NiCoLa (Imma) by DFT (r2SCAN) => net magnetic moment 0.0 μB/atom
ZrBaGe3O9 (P-6c2) by DFT (r2SCAN) => net magnetic moment 0.0 μB/atom
BeBaSi (P6_3/mmc) by DFT (PBE) => net magnetic moment 0.0 μB/atom
MgBe2MoO6 (R-3) by r2SCAN+rVV10 => net magnetic moment 0.0 μB/atom
KTaO3 (Pm-3m) by DFT (r2SCAN) => net magnetic moment 0.0 μB/atom
ThB2 (P6/mmm) by DFT (PBE) => net magnetic moment 0.0 μB/atom
hexagonal YAlO3 (P63/mmc) by r2SCAN+rVV10 => net magnetic moment 0.0 μB/atom
C15 Ni2Sc by DFT (r2SCAN) => net magnetic moment 0.0 μB/atom
YIrGa (Pnma) by DFT (r2SCAN) => net magnetic moment 0.0 μB/atom
K4Mo3O12H2 (P1) by DFT (r2SCAN) => net magnetic moment 0.0 μB/atom
Cu4Er2P5 (I4/mmm) by DFT (r2SCAN) (remark: 4f moments left out) => net magnetic moment 0.0 μB/atom
ReTi (Pm-3m) by DFT (PBE) => net magnetic moment 0.0 μB/atom
CrBeO4 (I-4) by r2SCAN+U => net magnetic moment 0.0 μB/atom
BaAlSi (P63/mmc) by DFT (PBE) => net magnetic moment 0.0 μB/atom
K3Pb2F11 (I4/m) by DFT (r2SCAN) => net magnetic moment 0.0 μB/atom
Ba2Si (Pnma) by r2SCAN+rVV10 => net magnetic moment 0.0 μB/atom
Ta2Ba4O9 (P-6) by DFT (r2SCAN) => net magnetic moment 0.0 μB/atom
HgV2O6 (C2/m) by r2SCAN+rVV10 => net magnetic moment 0.0 μB/atom
TaSb (P-6m2) by r2SCAN+rVV10 => net magnetic moment 0.0 μB/atom
SnNa2TeO6 (P6_322) by r2SCAN+rVV10 => net magnetic moment 0.0 μB/atom
AlZn3NaS5 (Cmc2_1) by r2SCAN+rVV10 => net magnetic moment 0.0 μB/atom
EuLaSb (I4/mmm) by r2SCAN+rVV10 => net magnetic moment 2.9 μB/atom
PtMg2Ca (Cmcm) by DFT (r2SCAN) => net magnetic moment 0.0 μB/atom
NbO5As (C2) by r2SCAN+D4 => net magnetic moment 0.0 μB/atom